Computed values

Q: What does HSE06 hybrid DFT give for ScNb8 (space group I4/mmm)?
A: The D(E) averaged from about 0.4 eV below to about 0.4 eV above E_F is 1.033 states/eV per atom.